LiCu2TaSe4 (P-42m) was studied in HSE06 with spin-orbit coupling, where its minimum direct gap minus fundamental gap from HSE06 with spin-orbit coupling equals 0.46 eV and its E$_{g}$(HSE06) − E$_{g}$(HSE06+SOC) equals 0.02 eV.
CaCdZn$_{2}$Te$_{4}$ (I$\bar{4}$2m) was studied in HSE06 with spin-orbit coupling, where its minimum direct gap minus fundamental gap from HSE06 with spin-orbit coupling equals 0.00 eV and its E$_{g}$(HSE06) − E$_{g}$(HSE06+SOC) equals 0.28 eV.